DFT results

We ran r2SCAN meta-GGA on Ti₃Mn₂Pd in P4/mmm and found that its theoretical band-gap energy is 0.0 eV.

We ran SevenNet-0 (machine-learned potential) on FeGe2 in I4/mcm (+1.6% biaxial strain in the (110) plane) and found that its E_strain is 1.757 meV atom⁻¹ and its avg. in-plane stress (+ = tension) is 1.059 GPa.

When RbAuI2 in P63/mmc is calculated with HSE06 hybrid DFT, the theoretical min. direct gap is 4.155 eV.

We ran r2SCAN meta-GGA on Li₂GaRhO₄ in P2/m and found that its static εr is 17.

When rocksalt gallium telluride (shear strain of +2.25% between the [001] and [110] directions) is calculated with PET-MAD-S 1.6 (machine-learned potential), the minimum optical phonon frequency ω_min at the Γ point (imaginary modes negative) is 64.56 cm^-1.

When Sr2Zn4GaSnGe2 in Amm2 is calculated with r2SCAN meta-GGA, the density of electronic states g(E) within roughly 0.2 eV on either side of the Fermi level is 0.189 states/eV per atom.

We ran r2SCAN+D3(BJ) on HSbS₂ in C2/m ((010)-plane biaxial strain: +2.4%) and found that its distance from hydrogen to the furthest atom in its first coordination sphere is 1.351 angstrom and its perpendicular strain ε⊥ along the (010) normal is -0.488 %.

We ran r2SCAN-L on VMoSSe₃ in P3m1 and found that its density of electronic states g(E) within roughly 0.2 eV on either side of the Fermi level is 0.116 states/eV per atom, its degree of spin polarisation around EF is -65.63 % and its largest on-site spin moment is 0.997 Bohr magnetons.

We ran r2SCAN meta-GGA on KAgN₂S₆ in R3m and found that its average volume per atom is 22 Å3/atom.

We ran DFT (PBEsol) on SrBi₂S₆ in P3̄1m and found that its average volume per atom is 27 Å3/atom.

We ran PET-MAD-S 1.6 (machine-learned potential) on Ba₂SrPbS₄ in P2/m and found that its average volume per atom is 30 Å3/atom.

We ran DD-r2SCANH on K2CuIrH6 in P-3m1 (+0.5% biaxial strain in the (0001) plane) and found that its theoretical min. direct gap is 4.527 eV.

We ran ωB97X on magnesite (MgCO3) in R-3c (-3% uniaxial strain along [1-100]) and found that its theoretical min. direct gap is 13.02 eV.

When SnSi₅ in I4̄m2 (uniaxial [110] strain of +3.6%, laterally clamped) is calculated with r2SCANh, the theoretical band-gap energy is 0.8 eV.

We ran HISS on Cu₂CdGeSTe₃ in Cm and found that its theoretical band-gap energy is 1.2 eV.

When Lu₂AsBi in R3̄m ((0001)-plane biaxial strain: -1.2%) is calculated with HSE06 hybrid DFT (remark: without LO-TO splitting), the highest-frequency Γ mode without LO–TO splitting is 171 cm^-1.